Task: estimate the BEEF-vdW result for the Ti-W compound Ti$_{5}$W$_{4}$ in I4/mmm.
Answer: density of states within about 0.2 eV of the Fermi level 1.463 states/eV per atom

Task: estimate the DFT-LDA result for the Ta-Ir compound TaIr in Pm$\bar{3}$m.
Answer: density of states within about 0.2 eV of the Fermi level 1.291 states/eV per atom and mean Fermi velocity 4.944 10⁵ m/s